Calculated properties

amorphous Ta2O5 with 4.7 OH per nm², reaction O-H* + MoO2(acac)2 → O-MoO(OH)(acac)2* (MoO2(acac)2 = bis(acetylacetonato)dioxomolybdenum), 1.27 nm² cell, gas at 10 Pa by transition-state theory on rev-vdW-DF2//r2SCAN+rVV10 (remark: this method missed its lab check on sticking probabilities; one patch of a glass that a learned potential made; the product can fall back, so it assumes a further step that takes 1 s; the slab has a lower form; with estimated vibrations) → log10 of the net rate per site in s⁻¹, ignoring competing reactions (150 °C) -10.3, log10 of the net rate per site in s⁻¹, ignoring competing reactions (250 °C) -10.9, log10 of the net rate per site in s⁻¹, ignoring competing reactions (350 °C) -12.1, log10 of the net rate per site in s⁻¹, ignoring competing reactions (450 °C) -12.9